cobalt monoaluminide (Cm, No. 8) | LDA | density of states within about 0.2 eV of the Fermi level 0.885 states/eV per atom | largest spin moment on one atom 0.002 μB
TiSnTe4 (P2/m, No. 10), external pressure of 4 GPa | PBE+D3(BJ) | theoretical band gap 0.00 eV
TiMoSi2 (Pmmm, No. 47) | LDA | transverse speed of sound in a polycrystal 3.788 km/s | elastic Debye temperature 525.1 K
CsKCl2 (R-3m, No. 166), +1% equibiaxial strain in (0001), other strain components zero | PBE0@PBE | theoretical smallest direct gap 7.047 eV